{"compound": "clean Si(111)-2×2 with adatoms", "system": "band of the bend of SiH bonded to four Si (2 modes per cell) at the reacting site after the step SiH4(g) → SiH3* + H* (at an adatom and the nearest rest atom (bare Si and bare Si)), in-plane cell area of 1.5 nm²", "method": "r²SCAN+rVV10", "remark": "the product may have lower forms", "harmonic wavenumber (intensity-weighted mean) [cm-1]": 575, "harmonic wavenumber with D in place of H [cm-1]": 422}
{"compound": "hydroxylated monoclinic ZrO2(-111), with 4.5 bridging OH per nm²", "system": "band of the antisymmetric deformation of CH3 bonded to Si (6 modes per cell) at the reacting site after the step O-H* + SiMe3(NMe2) → O-SiMe3* + HNMe2, 1.3 nm² cell", "method": "DFT-PBEsol", "remark": "such values missed their lab check in r2SCAN+rVV10; the product may have lower forms", "harmonic wavenumber (intensity-weighted mean) [cm-1]": 1381}
{"compound": "diamond-cubic Ge", "system": "defect pair of a substitutional Si impurity and a substitutional Sn impurity, at the measured lattice, charge 0, C3v symmetry, local vibrational mode: the 2nd highest of 2, mainly a stretch of Sn-Si", "method": "DFT-PBEsol", "harmonic wavenumber (64-site cell, one k-point) [cm-1]": 355}
{"compound": "alpha-quartz SiO2", "space_group": "#154", "system": "defect pair of substitutional C on the O site and substitutional C on the O site, charge -1, C1 symmetry, local vibrational mode: the highest of 2, shared by the defect's C and C, in a phonon gap", "method": "DFT-r2SCAN", "remark": "its lab check passed, but had no case like this", "harmonic wavenumber [cm-1]": 1026, "harmonic wavenumber (¹³C in place of ¹²C at both of the defect's C) [cm-1]": 1004}
{"compound": "β-Si3N4(0001) with 6.0 NH2 and 6.0 NH per nm²", "system": "band of the antisymmetric deformation of CH3 bonded to C (mixed with the antisymmetric deformation of CH3 bonded to N; scissor of CH2 bonded to C and N; 7 modes per cell) at the reacting site after the step N-H* + Hf(NEtMe)4 → N-Hf(NEtMe)3* + HNEtMe, 1.5 nm² cell", "method": "r²SCAN+rVV10", "remark": "such values missed their lab check in r2SCAN+rVV10; the product may have lower forms", "harmonic wavenumber (intensity-weighted mean) [cm-1]": 1481, "harmonic wavenumber with D in place of H [cm-1]": 1068}
{"compound": "gaseous AsClBr⁻", "system": "singlet, anion of: bromochloroarsenic", "method": "ωB97X-D3(BJ)", "remark": "a ground state's spin is unsure", "harmonic wavenumber (mode 1 of 3 in ascending order) [cm-1]": 115, "harmonic wavenumber (mode 2 of 3 in ascending order) [cm-1]": 257, "harmonic wavenumber (mode 3 of 3 in ascending order) [cm-1]": 346}
{"compound": "H-covered (000-1) surface of 4H-SiC with steps one bilayer high", "system": "band of the Si-H stretch of SiH bonded to three C (2 modes per cell) at the reacting site before the step H* + H* → H2(g) (at two neighbouring atoms of a step's edge (Si-H and Si-H); with very narrow terraces), in-plane cell area of 2.6 nm²", "method": "DFT-PBEsol", "harmonic wavenumber (intensity-weighted mean) [cm-1]": 2064}
{"compound": "monoclinic HfO2", "system": "defect pair of substitutional Sc on the Hf site and substitutional Si on the Hf site, charge -1, C1 symmetry, local vibrational mode: the highest of 2, mainly a stretch of O-Si", "method": "DFT-r2SCAN", "remark": "its lab check passed, but had no case like this", "harmonic wavenumber [cm-1]": 967, "harmonic wavenumber (³⁰Si in place of ²⁸Si at the defect's Si) [cm-1]": 961, "harmonic wavenumber (¹⁸O in place of ¹⁶O at an O 1.63 Å from the defect's Si) [cm-1]": 927}
{"compound": "hydroxylated α-Al2O3(0001) (15.3 bridging OH/nm²)", "system": "band of the O-H stretch of hydrogen-bonded OH bonded to two Al (one mode per cell) at the reacting site before the step O-MoF5* + H2O → O-MoF4(OH)* + HF (earlier: MoF6 binds at O-H and loses F as HF), in-plane cell area of 1.4 nm²", "method": "r²SCAN+rVV10", "remark": "such values missed their lab check in r2SCAN+rVV10", "harmonic wavenumber [cm-1]": 3824, "harmonic wavenumber with D in place of H [cm-1]": 2786}
{"compound": "zincite (ZnO)", "system": "defect pair of a Zn vacancy and the H interstitial, charge -1, Cs symmetry, local vibrational mode: the 5th highest of 5 found about its light atoms, mostly of atoms other than the defect's H, in a phonon gap", "method": "DFT-r2SCAN", "remark": "its lab check passed, but had no case like this; further local modes may be missing", "harmonic wavenumber [cm-1]": 340, "harmonic wavenumber (D in place of the defect's H) [cm-1]": 334, "harmonic wavenumber (¹⁸O in place of ¹⁶O at an O 0.98 Å from the defect's H) [cm-1]": 329}
{"compound": "monoclinic Ga2O3", "system": "N interstitial, charge 0, at a 3-fold site of O, C1 symmetry, local vibrational mode: the only one, mainly a stretch of O-N", "method": "RPBE at r²SCAN's lattice", "remark": "its lab check passed, but had no case like this", "harmonic wavenumber [cm-1]": 1231}
{"compound": "gaseous TiOBr2⁻", "system": "doublet, anion of: dibromooxotitanium", "method": "ωB97X-D3(BJ)", "harmonic wavenumber (mode 1 of 6 in ascending order) [cm-1]": 66, "harmonic wavenumber (mode 2 of 6 in ascending order) [cm-1]": 111, "harmonic wavenumber (mode 3 of 6 in ascending order) [cm-1]": 161, "harmonic wavenumber (mode 4 of 6 in ascending order) [cm-1]": 216, "harmonic wavenumber (mode 5 of 6 in ascending order) [cm-1]": 346, "harmonic wavenumber (mode 6 of 6 in ascending order) [cm-1]": 1024}
{"compound": "monoclinic HfZrO4 (hafnium zirconium oxide)", "space_group": "#7", "system": "N interstitial, polar orthorhombic phase, Hf and Zr in alternate (001) planes, charge +3, C1 symmetry, local vibrational mode: the 2nd highest of 2", "method": "PBEsol at r²SCAN's lattice", "remark": "its lab check passed, but had no case like this; may lie within the host's longitudinal optical band", "harmonic wavenumber [cm-1]": 786}
{"compound": "gaseous TeO2F⁻", "system": "singlet, anion of: fluorodioxotellurium", "method": "ωB97X-D3(BJ)", "harmonic wavenumber (mode 1 of 6 in ascending order) [cm-1]": 225, "harmonic wavenumber (mode 2 of 6 in ascending order) [cm-1]": 249, "harmonic wavenumber (mode 3 of 6 in ascending order) [cm-1]": 315, "harmonic wavenumber (mode 4 of 6 in ascending order) [cm-1]": 510, "harmonic wavenumber (mode 5 of 6 in ascending order) [cm-1]": 870, "harmonic wavenumber (mode 6 of 6 in ascending order) [cm-1]": 876}
{"compound": "gaseous GeF(OH)⁺", "system": "doublet, cation of: fluoro(hydroxo)germanium", "method": "ωB97X-D3(BJ)", "harmonic wavenumber (mode 1 of 6 in ascending order) [cm-1]": 218, "harmonic wavenumber (mode 2 of 6 in ascending order) [cm-1]": 387, "harmonic wavenumber (mode 3 of 6 in ascending order) [cm-1]": 729, "harmonic wavenumber (mode 4 of 6 in ascending order) [cm-1]": 785, "harmonic wavenumber (mode 5 of 6 in ascending order) [cm-1]": 870, "harmonic wavenumber (mode 6 of 6 in ascending order) [cm-1]": 3744}
{"compound": "gaseous Ga(NH2)⁺", "system": "doublet, cation of: amidogallium", "method": "ωB97X-D3(BJ)", "harmonic wavenumber (mode 1 of 6 in ascending order) [cm-1]": 241, "harmonic wavenumber (mode 2 of 6 in ascending order) [cm-1]": 427, "harmonic wavenumber (mode 3 of 6 in ascending order) [cm-1]": 443, "harmonic wavenumber (mode 4 of 6 in ascending order) [cm-1]": 1540, "harmonic wavenumber (mode 5 of 6 in ascending order) [cm-1]": 3422, "harmonic wavenumber (mode 6 of 6 in ascending order) [cm-1]": 3515}
{"compound": "AlN(10-10), with one F on each top Al and one H on each top N", "system": "band of the antisymmetric Al-N stretch of NH bonded to three Al (mixed with the skeletal bend at NH bonded to three Al; skeletal bend at Al bonded to F and three N; 7 modes per cell), in-plane cell area of 0.9 nm²", "method": "DFT-PBEsol", "harmonic wavenumber (intensity-weighted mean) [cm-1]": 638}
{"compound": "monoclinic InGaZnO4 (indium gallium zinc oxide)", "space_group": "#10", "system": "defect pair of the F interstitial and the H interstitial, Ga and Zn ordered in rows, charge 0, C1 symmetry, local vibrational mode: the 5th highest of 6", "method": "DFT-r2SCAN", "remark": "its lab check passed, but had no case like this", "harmonic wavenumber [cm-1]": 794}
{"compound": "gaseous SbFCl2⁺", "system": "doublet, cation of: dichlorofluoroantimony", "method": "ωB97X-D3(BJ)", "harmonic wavenumber (mode 1 of 6 in ascending order) [cm-1]": 109, "harmonic wavenumber (mode 2 of 6 in ascending order) [cm-1]": 161, "harmonic wavenumber (mode 3 of 6 in ascending order) [cm-1]": 162, "harmonic wavenumber (mode 4 of 6 in ascending order) [cm-1]": 412, "harmonic wavenumber (mode 5 of 6 in ascending order) [cm-1]": 436, "harmonic wavenumber (mode 6 of 6 in ascending order) [cm-1]": 710}
{"compound": "clean Ru(0001) surface", "system": "band of the antisymmetric C-H stretch of CH3 bonded to O (2 modes per cell) at the reacting site before the step OMe* + H* → MeOH (earlier: MeOH dissociates at a bond to H), in-plane cell area of 1.0 nm²", "method": "rev-vdW-DF2", "remark": "such values missed their lab check in r2SCAN+rVV10", "harmonic wavenumber (intensity-weighted mean) [cm-1]": 3011}
{"compound": "hydroxylated bixbyite In2O3(111), with 3.4 bridging OH per nm²", "system": "band of the bend of OH bonded to two In (one mode per cell) at the reacting site before the step O-H* + HfCl4 → O-HfCl3* + HCl, 1.8 nm² cell", "method": "r²SCAN+rVV10", "remark": "such values missed their lab check in r2SCAN+rVV10", "harmonic wavenumber [cm-1]": 757, "harmonic wavenumber with D in place of H [cm-1]": 567}